First-principles data

Calculations on an O atom (bonded to 1 In, 1 Ga and 1 Zn; 2.80 Å from the defect) at an O vacancy holding two H (charge 0; as two H on metals; the missing O was bonded to 3 In and 1 Ga; nearest metals Ga at 1.7 Å, In at 2.1 Å, In at 2.3 Å, In at 2.6 Å and Zn at 3.4 Å) in amorphous form of InGaZnO4 with LAK on r²SCAN geometries (remark: such values missed their lab check; a learned potential made the glass) yield a ¹⁷O C_Q of 5.38 MHz.